Calculated properties

* K2MgZnF6 (space group P4/mmm): HSE06 mean atomic volume 13.2 A^3/atom
* CsAgCd$_2$I$_6$ (space group P2$_1$, #4): r²SCAN+rVV10 G 4 GPa, Young's modulus of elasticity 11 GPa
* Sb$_2$SiO$_5$ (space group P$\bar{4}$2$_1$m, #113): PBE mean atomic volume 25.7 A^3/atom
* MnVBr6 (space group C2): r²SCAN+U+rVV10 mean atomic volume 27.8 A^3/atom
* PtO$_2$ (platinum(IV) oxide) (space group I4/m, #87): r²SCAN+rVV10 calculated density 9.48 g cm⁻³, energy above the convex hull of competing phases 92 meV per atom, crystal binding energy relative to isolated atoms 4.52 eV atom⁻¹ [lab value: PtO2 (phase not stated): density = 10200 kg/m³ (298 K)]
* FeThI$_5$Br (space group Cc, #9): r²SCAN+U mean atomic volume 42.3 A^3/atom
* Ac2ZrS5 (space group Pbam): r2SCAN E$_{form}$ -2.28 eV atom⁻¹
* LiAcSiS$_4$ (space group P3$_1$, #144): HSEsol magnetization M 0.00 μB/atom
* Si$_2$O$_3$(OH)$_2$ (space group Cmc2$_1$, #36): r²SCAN+rVV10 mean atomic volume 12.2 A^3/atom
* RbBi$_2$ClF$_6$ (space group P$\bar{3}$m1, #164): HSE06 magnetization M 0.00 μB/atom
* CsNaPdBi$_2$ (space group Cmcm, #63): r²SCAN+rVV10 mean atomic volume 33.0 A^3/atom
* PbZrF$_8$ (space group I$\bar{4}$m2, #119): r²SCAN+rVV10 relative mass loss Δm/m$_0$ for the first F$_2$ release step 4.2 %